First-principles data

Au₄HfSc in No. 12
functional: r2SCAN meta-GGA
shear modulus: 63.7 GPa
Young's modulus of elasticity: 168 GPa
Poisson's coefficient ν: 0.32
calculated density: 15.3 g/cm^3
bulk modulus of elasticity: 151 GPa
universal elastic anisotropy index: 1.2

Cu₆Ag₄F₁₉ in No. 197
functional: r2SCAN meta-GGA
density of states effective mass for electrons: 33 m_0
effective density of states in the conduction band at 300 K: 4.8e+21 cm^-3
energy separation to the next conduction band of the same spin: 0.00 eV
hole effective mass: 32 m_0
hole density-of-states effective mass: 15 m_0
effective density of states in the valence band at 300 K: 1.5e+21 cm^-3

Pu₂AcN₄ in No. 227
functional: r2SCAN meta-GGA
formation energy per atom: -1.39 eV atom⁻¹

In₂CoY₆ in No. 44
functional: r2SCAN meta-GGA
Y 4d partial density of states at the Fermi level per eV per Y atom: 0.51
Co 3d partial density of states at the Fermi level per eV per Co atom: 0.29
In 5s partial density of states at the Fermi level per eV per In atom: 0.017
In 5p partial density of states at the Fermi level per eV per In atom: 0.22

IrBaSi₂ in No. 20
functional: r2SCAN meta-GGA
ωp: 1.27 eV
rms Fermi velocity ⟨v_F²⟩^(1/2): 1.80 ×10⁵ m/s
λ × ρ0: 57.4 ×10⁻¹⁶ Ω m²
minimum plasma energy ħω_p: 1.07 eV
largest intraband plasma frequency: 1.52 eV
electrical resistivity times electron mean free path (ρ·λ) for transport along the best axis: 42.2 ×10⁻¹⁶ Ω m²

ScNi₂PbO₆ in No. 146
functional: r2SCAN+U
net magnetic moment μ: 0.30 μB/atom

HfZr4TiSi4 in P4/m
functional: r2SCAN meta-GGA
principal EFG component Vzz at the Hf site: 5.45 ×10²¹ V/m²
EFG asymmetry (Hf): 0.00
magnitude of the Hf quadrupole coupling constant: 444 MHz
highest pure quadrupole resonance frequency of hafnium: 95.2 MHz
principal EFG component Vzz at the Zr site: -1.61 ×10²¹ V/m²
EFG asymmetry (Zr): 0.17

IrZr₂Si in No. 38
functional: r2SCAN meta-GGA
calculated Eg^SOC: 0.00 eV

BaMgCo2F8 in P-1
functional: r2SCAN+U
energy above hull (E_hull): 106 meV atom⁻¹
calculated density: 4.22 g/cm^3

Y₅Sb₄S in No. 71
functional: r2SCAN+rVV10
R at λ = 450 nm: 37 %
R at λ = 550 nm: 37 %
R at λ = 633 nm: 37 %
R at λ = 650 nm: 37 %

Pd₃Y₂Ge₅ in No. 72
functional: r2SCAN meta-GGA
principal EFG component Vzz at the Y site: -2.81 ×10²¹ V/m²
EFG asymmetry (Y): 0.12

Ga₇RhBa₂ in No. 115
functional: r2SCAN meta-GGA
ε2 at 3 eV excluding the intraband (Drude) term: 13
ε2 at 5 eV excluding the intraband (Drude) term: 7.0

BaLaCoO4 in Cm
functional: r2SCAN+U
lightness in the CIE L*a*b* color space: 43
CIELAB a*: -2
CIELAB b*: 1
colour coordinate C* (CIELAB): 3

iodine pentachloride (ICl₅) in No. 6
functional: r2SCAN+rVV10
density of states at the Fermi level with spin-orbit coupling: 0.33 per eV per atom

RhYLa₂ in No. 63
functional: r2SCAN meta-GGA
volume per atom: 30.0 Å³/atom

K4SrU3O12 in Im-3m
functional: r2SCAN meta-GGA
bulk modulus B0: 104 GPa